DFT results

1. (100) surface of molybdenum, initially bare, with 1.3 sulfur atoms added per square nanometer, recoil ejection of Mo from the surface, outward kick perpendicular to the surface on the Mo atom (9 Mo-Mo plus 1 Mo-S surface bonds, 1.42 Å below the top atom), 0.79 nm² supercell at 0 K, one trajectory after 7.485 eV recoil: r²SCAN molecular dynamics local moment μ_Mo (within atomic spheres, t = 160.99 fs) 4.48 Bohr magnetons, local moment μ_Mo (within atomic spheres, t = 207.7 fs) 4.53 Bohr magnetons